Simulation summary

SrMg2N2 in P-3m1, +0.8% uniaxial strain along [11-20] by GGA-PBEsol -> theoretical bandgap 1.8 eV